Computed values

PBEsol predicts that the band of the O-C stretch of CH3 bonded to O (mixed with the bend of CH bonded to two C and Hf; 2 modes per cell) at the reacting site after the step O-H* + Hf(MeCp)2Me(OMe) → O-Hf(MeCp)2(OMe)* + CH4 on α-cristobalite SiO2(101) surface with 4.9 single silanol groups per nm² (cell area 1.6 nm²) (remark: not checked against measurements; another conformer than in r2SCAN+rVV10; the product may have lower forms) has an IR intensity per cell from the dynamic dipole normal to the surface of 28 km/mol.